formula & symmetry & case & theory & theoretical band gap [eV] \\
\hline
GaAl$_2$B$_3$N$_6$ & #8 & -0.75% uniaxial strain along [010] & PBE0@PBE & 3.51 \\
Si$_7$C & #156 & +1.6% uniaxial strain along [11-20] & PW91 & 0.00 \\
ordered BaZr$_{0.5}$Hf$_{0.5}$O$_3$ & #123 & - & LAK & 4.18 \\
Ni$_2$Cu$_3$Al$_5$ & #123 & +1.5% shear strain between [001] and [100] & DFT-PBE & 0.00 \\